Simulation summary

According to r2SCAN molecular dynamics, one impact of a neutral 5 eV H atom on F- and NH-containing amorphous Si3N4 after atomic rearrangement (incident along the normal, aimed at a point 0.1 Å from the highest Si atom, on a line that passes 0.69 Å from F 0.6 Å above the top and 0.10 Å from Si 0.8 Å below the top, slab at 0 K, depths below the host's highest atom, negative above it) (remark: the total energy wasn't well conserved; one trajectory, not a mean; a learned potential made the glass) has a kinetic energy of the slab (at 0.3 fs) of 0.00 eV, a kinetic energy of the slab (at 2.3 fs) of 0.00 eV, a kinetic energy of the slab (at 4.4 fs) of 0.00 eV, a kinetic energy of the slab (at 6.6 fs) of 0.01 eV, a kinetic energy of the slab (at 9.5 fs) of 0.15 eV and a kinetic energy of the slab (at 12.3 fs) of 0.35 eV.
At the r2SCAN-D4//ωB97X-D3(BJ) level, the gas-phase PtHF5 + AlH3 ligand-exchange product complex before dissociation into PtH2F4 and AlH2F (triplet) (remark: not checked against measurements; a species has a lower, rearranged form; strong spin-orbit coupling is left out) shows an enthalpy at 298 K relative to the separated reactants of -754.2 kJ/mol.
According to DD-PBE0 on HSE06 geometries, the Li-In pair (Li_i–In_Hf) in monoclinic HfO2 (P2_1/c, no. 14) (charge -1, spin 1/2, about C1 symmetry, nucleus: Hf with 7 O at 2.04 to 2.24 Å, 3.6 Å from the atom with the most spin) (remark: this charge is never the stable one) has a net spin on the atom (in its Voronoi cell) of 0.009 electrons.
At the HSE06 (partly with r2SCAN force constants) + T-matrix and Boltzmann transport level, Pd on the Mg site (PdMg) in rock-salt MgO (neutral, 2 unpaired electrons) (remark: the same calculation in r2SCAN missed its lab check; leaves out scattering by the defect's spin or reorientation) shows a threshold defect concentration (lowering the lattice thermal conductivity at 300 K by 10%) of 2.7e+19 cm⁻³ and a threshold defect concentration (lowering the lattice thermal conductivity at 300 K by 50%) of 4.9e+20 cm⁻³.
At the transition-state theory on RPBE with r2SCAN+rVV10's prefactor level, Al/Mg(0001) (single adatom) (remark: the same calculation in r2SCAN+rVV10 missed its lab check on barriers; only a scale, as the barrier is under 3 kT) shows a rate per path of hopping in the easiest direction (25 °C) of 1.7e+12 s⁻¹, a rate per path of hopping in the easiest direction (100 °C) of 1.8e+12 s⁻¹, a rate per path of hopping in the easiest direction (250 °C) of 2e+12 s⁻¹ and a rate per path of hopping in the easiest direction (400 °C) of 2e+12 s⁻¹.
At the RPBE level, H diffusion along the Σ9 (221)[1-10] symmetric tilt grain boundary in fcc Ir (remark: the same calculation in r2SCAN missed its lab check) shows an activation energy including any defect formation (along [1-10]) of 0.17 eV, an activation energy including any defect formation (along [11-4]) of 0.86 eV, an activation energy in the easiest direction minus the bulk's of -0.14 eV and an activation energy in the easiest direction minus the bulk's, plus the segregation energy of -0.92 eV.
At the rev-vdW-DF2//r2SCAN+rVV10 level, the ligand transfer F* + Al(CH3)2(OCH3) → OCH3* + AlF(CH3)2, which hands OCH3 to a top Zr atom (originally bonded to 6 F) on (100) face of β-ZrF4 (1.54 nm² cell) (remark: not checked against measurements) shows an adsorption energy before reaction (negative if bound) of -2.10 eV, a reaction energy (from the separated reactants to the separated products) of -0.65 eV, a reaction energy (from the separated reactants to the adsorbed products, before desorption) of -2.09 eV and a desorption energy of the gaseous product of 1.44 eV.
According to r²SCAN, (Al, P) co-doped monoclinic HfO2 (P21/c) with 9.38% Al and 9.38% P on the cation sites (stress-free, one quasi-random Hf26Al3P3O64 cell) (remark: not checked against measurements) has a shortest edge of the pseudocubic cell of 5.056 Å, a middle edge of the pseudocubic cell of 5.174 Å and a longest edge of the pseudocubic cell of 5.345 Å.
At the rev-vdW-DF2 level, H out-diffusion at the Co/Si-terminated CoSi2(110) surface (the most weakly bound atom of an adsorbed layer of 9.9 H atoms/nm² (8 per cell), with the others left on the surface, from its most stable site 2.15 to 4.3 Å deep to that up to 2.15 Å deep) (remark: not checked against measurements) shows an overall barrier (without zero-point energy) of 0.24 eV, a zero-point correction to the barrier of -0.05 eV and a rate prefactor (300 °C) of 8.6e+12 s⁻¹.
At the HSE06 level, oxygen vacancy with incorporated sulfur near the interface between amorphous SiO2 and the amorphous InGaZnO4 beneath it (0.7 Å into the amorphous InGaZnO4 from interface 2) (remark: one site in one model; not checked against measurements) shows a binding energy (positive if bound) relative to a free S atom (charge +1 before and after) of 2.80 eV and a binding energy (positive if bound) relative to a free S atom (charge 0 before and after) of 4.63 eV.
At the optB86b-vdW on r2SCAN geometries level, Cd on the Al site (CdAl) in AlRu (Pm-3m, no. 221) (rich limits set by the pure elements or spontaneous vacancies, ignoring other compounds) (remark: not checked against measurements) shows a solution energy (Ru-rich, Cd from bulk Cd) of 1.66 eV and a solution energy (Al-rich, Cd from bulk Cd) of 2.91 eV.
According to PW6B95-D3(BJ)//ωB97X-D3(BJ), the gas-phase addition Mo((CH3)3CN)2Cl2 + CH3OH → Mo((CH3)3CNH)((CH3)3CN)(CH3O)Cl2 (remark: not checked against measurements) has an activation enthalpy at 298 K (from separated reactants, singlet path) of 40.6 kJ/mol.
According to PBEsol on rescaled r2SCAN geometries, a freestanding 1.13 nm thick membrane with (11-20) surface orientation, made of MoP (P-6m2, no. 187) (7 atomic layers, with 5.6 H atoms/nm² adsorbed in an ordered layer on the top face) (remark: not checked against measurements) has an adsorption energy per H atom (against ½ H2, negative if bound, without zero-point energy) of -0.74 eV.
According to RPBE//rev-vdW-DF2, the reaction TaCpN* + H* → TaN* + CpH* on N-terminated ε-TaN(10-11) (remark: this method puts whole depositions too far uphill) has a reaction energy (each species adsorbed separately) of 1.63 eV.
According to PBE0-D3(BJ)/SMD//B3LYP-D4, Si-O bond breaking by H3PO4(aq) in SiO2 modeled as a SiF3-OSi(OH)3 cluster (1 further explicit water, etchant at 1 mol/L, associative path) (remark: this method missed its lab check) has a Gibbs energy barrier at 25 °C (largest rise from the reactants or any minimum reached first) of 45.8 kJ/mol and a log10 of the Eyring rate per bond in s⁻¹ (25 °C, 1 mol/L of etchant) of 4.8.
At the r²SCAN level, F-doped amorphous Ga-Zn-O (one F_O, Ga:Zn = 5:1) (at an O site originally bonded to Ga at 1.85 Å, Ga at 1.86 Å, Ga at 1.96 Å) (remark: a learned potential made the glass; not checked against measurements; one site in one model; one of its charges may have a lower form; may include the glass's own relaxation; includes a lasting rearrangement of the glass) shows a transition level below conduction band (+1/-1) of -0.63 eV.
At the r²SCAN level, a Ga atom (bonded to 5 O; 3.99 Å from the defect) at interstitial H (charge -1; as a hydroxyl; nearest metals Ga at 2.6 Å, In at 2.7 Å, In at 2.8 Å, In at 3.0 Å and In at 3.4 Å) in amorphous multicomponent oxide with In, Ga and Zn cations in a mole ratio of 3:2:1 (remark: such values missed their lab check; a learned potential made the glass; it may ionize in a larger cell; metals trap two of the electrons, and in HSE06 such forms are almost never as stable as charge +1) shows a quadrupole coupling C_Q of ⁷¹Ga of -10.9 MHz and a field-gradient asymmetry η of 0.28.
At the r2SCAN on r2SCAN+rVV10 geometries level, a C atom (in C5O5W; bonded to O and W; one of 5 alike) of the adsorbed product of the step W(CO)6 → W(CO)5* + CO* on clean (100) surface of TiN (coverage 0.86 per nm²) (remark: the program warned about the relaxation's electronic state; the product may have lower forms) shows a Bader charge of C (ground state) of 0.64 e, a Bader charge of C (with the core hole, counting its charge) of -0.06 e, an adsorbate's gain of Bader electrons with the core hole (which overstates the charge transfer) of 0.88 and a range of the initial-state C 1s shifts over the like atoms (highest less lowest) of 0.35 eV.
According to PBEsol, the 8-formula-unit perovskite BaTiO3 cell containing 1 Mg and 2 Nb in place of Ti atoms (lowest arrangement found, stress-free, space group Cm, pseudocubic axes a ≤ b ≤ c, single domain at 0 K and fixed strain) (remark: the same calculation in r2SCAN+rVV10 missed its lab check; the cell is polar, so this may be a frozen ferroelectric's response) has a mean static permittivity of 71.6, a static permittivity along a of 110, a static permittivity along b of 52.4 and a static permittivity along c of 52.4.
At the RPBE on r2SCAN geometries level, vacancy-mediated Cr diffusion in AlTi2C (P6_3/mmc, no. 194) (on Al's site, paired with a vacancy of Al) (remark: the same calculation in r2SCAN missed its lab check; diffusion in real samples may be far faster) shows an activation energy of diffusion with equilibrium vacancies (against bulk Al) of 3.48 eV.
According to HSE06, Co on the Ge site (CoGe) in rutile GeO2 (P4_2/mnm, no. 136) (charge -2, spin 3/2, about D2h symmetry, nucleus: O with 2 Ge at 1.81 Å and 1 Co at 2.01 Å, 2.01 Å from the atom with the most spin, mean of 4 alike) has a principal ¹⁷O hyperfine value (smallest in size) of -14.7 MHz, a principal ¹⁷O hyperfine value (middle in size) of -15.5 MHz, a principal ¹⁷O hyperfine value (largest in size) of -23.2 MHz and a core-polarization part of the isotropic ¹⁷O hyperfine coupling of 1.53 MHz.
At the r²SCAN level, Hf (P6_3/mmc, no. 194) (in tension along [10-10], other stresses relaxed) (remark: past the first instability in r2SCAN) shows a strain energy (at 22.5% tensile strain) of 288.7 meV/atom, a strain energy (at 25% tensile strain) of 329.9 meV/atom and a strain energy (at 27.5% tensile strain) of 368.9 meV/atom.
At the r2SCAN with HSE06 band edges level, the Mo interstitial (Mo_i) in ordered Ga0.75Al0.25P (P-43m, no. 215) (an ordered alloy) (remark: a lower state may be missing; such peaks were too low in GaN) shows an emission peak if radiative (electron capture at charge +1) of 1.11 eV.
At the ωB97X-D3(BJ) level, the vapour-phase ligand metathesis AlH(C2H5)2 + AlH3 → 2 AlH2(C2H5) shows a reaction entropy at 298 K and 1 bar of 25.9 J/(mol K) and a zero-point contribution to the reaction enthalpy of 1.5 kJ/mol.